SnI2Cl6 (P-1) was studied in optB86b-vdW, where its density ρ equals 3.52 g/cc and its energy above the lowest-energy combination of other phases equals 40 meV/atom.

BaF6 (Fddd, no. 70) was studied in r2SCAN, where its density ρ equals 3.47 g/cc, its energy above the lowest-energy combination of other phases equals 91 meV/atom and its atomization energy per atom equals 2.77 eV/atom.

AlBiSeCl4 (I-4, no. 82) was studied in r²SCAN+rVV10, where its density ρ equals 3.82 g/cc, its energy above the lowest-energy combination of other phases equals 5 meV/atom and its atomization energy per atom equals 3.44 eV/atom.

Within r2SCAN, TaSiP (P4/nmm, no. 129) is found to have a density ρ of 8.81 g/cc, an energy above the lowest-energy combination of other phases of 28 meV/atom, an atomization energy per atom of 5.99 eV/atom and a D(EF) of 0.23 per eV per atom.